DFT results

We ran DFT-r2SCAN on melt-quenched amorphous Li-doped SiO2 (23 cation % Li) (remark: a learned potential made the glass) and found that its dielectric constant κ (static) is 5.21. We ran DFT-r2SCAN on melt-quenched amorphous In-Si-W-O (cation ratio In:Si:W = 57:25:18) (remark: a learned potential made the glass) and found that its dielectric constant κ (static) is 11.2.